Q: What does SevenNet-0 (machine-learned potential) give for orthorhombic MoWO5 in Amm2?
A: The modulus of rigidity (Hill average) is 50.76 GPa and the isotropic Young's modulus in the Voigt–Reuss–Hill (VRH) scheme is 137.9 GPa.